First-principles data

With r2SCAN+rVV10 with HSE06 band edges, we obtain for SiSe<sub>2</sub>(010) (Ibam) deposited on CdS(110) (F-43m), lattice match 2 a valence offset (film less substrate) of 0.0647 eV and a conduction offset (film less substrate) of 0.611 eV.
Calculations on Fm-3m Li2O(111) on P-3m1 CaCd2Sb2(0001) with r2SCAN+rVV10 with HSE06 band edges yield a valence offset (film less substrate) of -2.21 eV and a conduction offset (film less substrate) of 3.88 eV.
With r2SCAN+rVV10 with HSE06 band edges, we obtain for Fm-3m NaCl(110) on P212121 KAs(001) a valence offset (film less substrate) of -5.14 eV and a conduction offset (film less substrate) of 0.197 eV.
With r2SCAN+rVV10 with HSE06 band edges, we obtain for the rhombohedral LiCoO2(10-14)/cubic SrTiO3(100) heterointerface a valence offset (film less substrate) of 0.685 eV and a conduction offset (film less substrate) of 1.60 eV.
Calculations on MgH<sub>2</sub>(100) (P4<sub>2</sub>/mnm) deposited on Bi<sub>2</sub>Te<sub>3</sub>(0001) (R-3m) with r2SCAN+rVV10 with HSE06 band edges yield a valence offset (film less substrate) of -1.60 eV and a conduction offset (film less substrate) of 3.02 eV.
With r2SCAN+rVV10 with HSE06 band edges, we obtain for F-43m BAs(111)A on P63/mmc K3P(0001), fit 4 a valence offset (film less substrate) of -0.115 eV and a conduction offset (film less substrate) of 0.766 eV.
With r2SCAN+rVV10 with HSE06 band edges, we obtain for AlInAs<sub>2</sub>(100) (P-4m2) [zincblende (110)] deposited on Gd<sub>2</sub>Ti<sub>2</sub>O<sub>7</sub>(110) (Fd-3m) (remark: 4f levels left out) a valence offset (film less substrate) of 2.35 eV and a conduction offset (film less substrate) of -0.747 eV.
Calculations on InOF(100) (Fddd) deposited on AgGaS<sub>2</sub>(110) (I-42d) with r2SCAN+rVV10 with HSE06 band edges yield a valence offset (film less substrate) of -2.43 eV and a conduction offset (film less substrate) of -1.56 eV.
With r2SCAN+rVV10 with HSE06 band edges, we obtain for Ag<sub>2</sub>SeO<sub>4</sub>(001) (Fddd) deposited on Cu<sub>2</sub>O(111) (Pn-3m) a valence offset (film less substrate) of -1.11 eV and a conduction offset (film less substrate) of -1.03 eV.
Calculations on Fm-3m SnTe(110) on P212121 KAs(001), fit 2 with r2SCAN+rVV10 with HSE06 band edges yield a valence offset (film less substrate) of 0.111 eV and a conduction offset (film less substrate) of -0.980 eV.
With r2SCAN+rVV10 with HSE06 band edges, we obtain for I-42d CuAlS2(101) on I4/mmm Cs2HgO2(110) a valence offset (film less substrate) of 0.0621 eV and a conduction offset (film less substrate) of -0.210 eV.
Calculations on HgCdO<sub>2</sub>(100) (C2/m) deposited on Ca<sub>3</sub>PN(100) (Pm-3m), lattice match 3 with r2SCAN+rVV10 with HSE06 band edges yield a valence offset (film less substrate) of -1.73 eV and a conduction offset (film less substrate) of -1.50 eV.
Calculations on RbDyS<sub>2</sub>(10-14) (R-3m) deposited on BaMg<sub>2</sub>As<sub>2</sub>(0001) (P-3m1) with r2SCAN+rVV10 with HSE06 band edges (remark: 4f levels left out) yield a valence offset (film less substrate) of -1.44 eV and a conduction offset (film less substrate) of 0.125 eV.
With r2SCAN+rVV10 with HSE06 band edges, we obtain for CdS(10-10) (P6<sub>3</sub>mc) deposited on BaHBr(101) (P4/nmm) a valence offset (film less substrate) of 0.555 eV and a conduction offset (film less substrate) of -1.33 eV.
Calculations on Sr<sub>2</sub>PdO<sub>3</sub>(001) (Immm) deposited on CuGaSe<sub>2</sub>(110) (I-42d) with r2SCAN+rVV10 with HSE06 band edges yield a valence offset (film less substrate) of -0.280 eV and a conduction offset (film less substrate) of 0.386 eV.
Calculations on BeTe(110) (F-43m) deposited on Ba<sub>2</sub>ZnN<sub>2</sub>(001) (I4/mmm) with r2SCAN+rVV10 with HSE06 band edges yield a valence offset (film less substrate) of -1.59 eV and a conduction offset (film less substrate) of -0.393 eV.
With r2SCAN+rVV10 with HSE06 band edges, we obtain for Pm-3m CsAu(110) on Cmcm AgCuS(110), fit 2 a valence offset (film less substrate) of -0.127 eV and a conduction offset (film less substrate) of -0.185 eV.
With r2SCAN+rVV10 with HSE06 band edges, we obtain for LiRhO<sub>2</sub>(10-14) (R-3m) deposited on TiO<sub>2</sub>(100) (P4<sub>2</sub>/mnm) a valence offset (film less substrate) of 1.51 eV and a conduction offset (film less substrate) of 1.52 eV.
Calculations on SnO<sub>2</sub>(101) (P4<sub>2</sub>/mnm) deposited on WSe<sub>2</sub>(0001) (P6<sub>3</sub>/mmc) with r2SCAN+rVV10 with HSE06 band edges yield a valence offset (film less substrate) of -2.66 eV and a conduction offset (film less substrate) of -1.22 eV.
With r2SCAN+rVV10 with HSE06 band edges, we obtain for MgSe(100) (Fm-3m) deposited on MgAs<sub>4</sub>(100) (P4<sub>1</sub>2<sub>1</sub>2), lattice match 2 a valence offset (film less substrate) of -0.338 eV and a conduction offset (film less substrate) of 0.796 eV.
Calculations on KPrTe<sub>2</sub>(10-14) (R-3m) deposited on GaAs(110) (F-43m) with r2SCAN+rVV10 with HSE06 band edges (remark: 4f levels left out) yield a valence offset (film less substrate) of -0.268 eV and a conduction offset (film less substrate) of 0.0276 eV.
Calculations on As<sub>2</sub>Te<sub>3</sub>(001) (C2/m) deposited on CsCl(110) (Pm-3m) with r2SCAN+rVV10 with HSE06 band edges yield a valence offset (film less substrate) of 2.06 eV and a conduction offset (film less substrate) of -3.86 eV.
Calculations on SiSe<sub>2</sub>(100) (Ibam) deposited on GaSe(0001) (P-6m2) with r2SCAN+rVV10 with HSE06 band edges yield a valence offset (film less substrate) of -0.789 eV and a conduction offset (film less substrate) of 0.0870 eV.
With r2SCAN+rVV10 with HSE06 band edges, we obtain for PdSe(001) (P4<sub>2</sub>/mbc) deposited on K<sub>2</sub>HgO<sub>2</sub>(001) (I4/mmm) a valence offset (film less substrate) of 1.07 eV and a conduction offset (film less substrate) of -1.31 eV.
With r2SCAN+rVV10 with HSE06 band edges, we obtain for SnSe<sub>2</sub>(0001) (P-3m1) deposited on ThCu<sub>2</sub>P<sub>2</sub>(0001) (P-3m1) a valence offset (film less substrate) of -0.936 eV and a conduction offset (film less substrate) of -0.0161 eV.
With r2SCAN+rVV10 with HSE06 band edges, we obtain for NdB<sub>3</sub>O<sub>6</sub>(10-1) (C2/c) deposited on Si(100) (Fd-3m) (remark: 4f levels left out) a valence offset (film less substrate) of -3.12 eV and a conduction offset (film less substrate) of 3.21 eV.
With r2SCAN+rVV10 with HSE06 band edges, we obtain for SnTe(100) (Fm-3m) deposited on KBr(100) (Fm-3m) a valence offset (film less substrate) of 3.22 eV and a conduction offset (film less substrate) of -2.04 eV.
With r2SCAN+rVV10 with HSE06 band edges, we obtain for F-43m ZnSe(100) on I41/a SrMoO4(001) a valence offset (film less substrate) of 3.58 eV and a conduction offset (film less substrate) of 0.736 eV.
Calculations on ZnWO<sub>4</sub>(010) (P2/c) deposited on AlGaN<sub>2</sub>(010) (Pmc2<sub>1</sub>) [wurtzite (10-10)] with r2SCAN+rVV10 with HSE06 band edges yield a valence offset (film less substrate) of -1.82 eV and a conduction offset (film less substrate) of -1.86 eV.
Calculations on NaBr(100) (Fm-3m) deposited on CaMg<sub>2</sub>N<sub>2</sub>(0001) (P-3m1) with r2SCAN+rVV10 with HSE06 band edges yield a valence offset (film less substrate) of -3.29 eV and a conduction offset (film less substrate) of -1.25 eV.
With r2SCAN+rVV10 with HSE06 band edges, we obtain for Pnma PrScO3(001) on R-3m SrCN2(01-12), fit 2 (remark: 4f levels left out) a valence offset (film less substrate) of -0.834 eV and a conduction offset (film less substrate) of 0.824 eV.
With r2SCAN+rVV10 with HSE06 band edges, we obtain for GdAlO<sub>3</sub>(100) (Pnma) deposited on BaTe(100) (Fm-3m) (remark: 4f levels left out) a valence offset (film less substrate) of -2.80 eV and a conduction offset (film less substrate) of 2.00 eV.